Computed values

- an O vacancy holding two H in amorphous Ga-Zn oxide (Ga:Zn = 1:5), mean over sites: HISS (remark: a learned potential made the glass; not checked against measurements) Ec − ε(0/+2) 0.40 eV, EC − ε(+2/0) after any downhill hop in each charge state 0.41 eV
- orthorhombic GeSe, Zn incorporated on the Ge sublattice (Zn_{Ge}): HSE06 (remark: a charge may not be stable) Ec − ε(−2/0) 0.10 eV
- H_i defect in amorphous In-Si oxide, cation ratio In:Si = 5:1, sample #3, 155 atoms: HSE06 (remark: a learned potential made the glass; not checked against measurements; the RPA puts such levels lower in energy) depth of the (+1/-1) level below the conduction band edge with each charge state at its most stable site and only the hydride counted at -1 -0.78 eV, energy of the conduction band minimum relative to the (+1/-1) transition level, between each charge state's most favourable site -0.40 eV
- fluorine-on-oxygen substitutional defect in amorphous indium-gallium-zinc oxide (In:Ga:Zn molar ratio of 1:3:2), O site with bonds of 1.85 Å to Ga, 2.06 and 2.12 Å to In and 2.47 Å to Zn before substitution: HISS (remark: a learned potential made the glass; not checked against measurements; one site in one model; one of its charges may have a lower form; the ion has left its site, so it's more like an interstitial near a neutral vacancy; it settled at another place or with other bonds) Ec − ε(−1/+1) -0.57 eV
- an interstitial O2 molecule in amorphous Ga-Zn oxide (Ga:Zn = 1:1), at a site beside a void where it rests at charge 0 as a triplet O2 molecule, with O bonded to Zn at 2.33 Å, and O bonded to no metal: r2SCAN (remark: a learned potential made the glass; not checked against measurements, and a related check on crystals missed; one site in one model) Ec − ε(−1/0) 0.99 eV
- HfZrO4 [Cmmm], Br on O's site, on the 4g site with 1 Hf + 2 Zr neighbours at a mean 2.10 Å: HSE06 (remark: a lower state may be missing; a charge may not be stable; the host's gap may be too narrow; this method missed its lab check) Ec − ε(0/+1) 0.39 eV, Ec − ε(−1/0) 0.36 eV
- V_O in a-InGaZnO4 (cooling rate 270 K/ps), mean across sites: HSE06 (relaxed in HSE06) (remark: a learned potential made the glass; not checked against measurements; the RPA puts such levels lower in energy; some of its traps are shallow in r2SCAN, and may ionise in a larger cell) EC − ε(+2/0) after any downhill hop in each charge state -0.11 eV
- interstitial O in amorphous Ga-Zn oxide (Ga:Zn = 2:1), at a site where it rests at charge 0 as a peroxide ion, with O bonded to Ga at 1.96 Å, Zn at 2.02 Å, and O bonded to Zn at 1.98 Å, Ga at 1.98 Å: HSE06 (relaxed in HSE06) (remark: a learned potential made the glass; not checked against measurements, and a related check on crystals missed; one site in one model; includes a lasting rearrangement of the glass) Ec − ε(−1/0) 1.25 eV, Ec − ε(−2/−1) 2.10 eV, ε(−2/0) − Ev 1.48 eV, ε(−1/0) − Ev 1.90 eV, ε(−2/−1) − Ev 1.06 eV
- trigonal Te [P3121], interstitial N: HSE06 (remark: an unsure finite-size correction; a lower state may be missing; spin-orbit coupling matters here, and is left out; this method missed its lab check) Ec − ε(−1/0) 0.33 eV
- B-Nb2O5, interstitial As (As_{i}): HSE06 (remark: a lower state may be missing; the host's gap is unsure; this method missed its lab check) Ec − ε(+2/+3) 0.49 eV, Ec − ε(−1/+2) 0.48 eV
- interstitial H in amorphous In-Y oxide (In:Y = 5:1), mean over sites: r2SCAN (remark: a learned potential made the glass; not checked against measurements; the RPA puts such levels lower in energy) depth of the (+1/-1) level below the conduction band edge with only the hydride included in charge state -1 -1.01 eV
- interstitial oxygen in amorphous indium gallium zinc oxide (In:Ga:Zn = 3:2:1), where the defect of charge 0 is a peroxide species, first O coordinated to Ga at 1.88 Å and In at 2.26 Å, second to In at 2.10 and 2.24 Å: HISS (remark: a learned potential made the glass; not checked against measurements, and a related check on crystals missed; a single hole may be bound too weakly; one site in one model) Ec − ε(−1/0) 0.28 eV, Ec − ε(−2/−1) 2.19 eV, ε(−1/0) − Ev 3.10 eV, ε(−2/−1) − Ev 1.19 eV